Simulation summary

Task: estimate the PBEsol result for the (001) facet of Sn2GeSi (P2_1/m) (14.0 Å film, hydrogen-capped).
Answer: conduction band minimum below the vacuum level 4.11 eV

Task: estimate the rVV10 result for a sheet of Bi2In2Sb2Te9 (C2/m) (2 layers).
Answer: conduction band minimum below the vacuum level 5.05 eV

Q: What does HSE06 give for the (010) surface of Y2S3 (Pnma) (3.8 Å film)?
A: The conduction band minimum below the vacuum level is 3.33 eV.

Q: What does r2SCAN give for the (010) facet of RbBeCl3 (Cmc2_1) (20.6 Å film)?
A: The conduction band minimum below the vacuum level is 1.24 eV.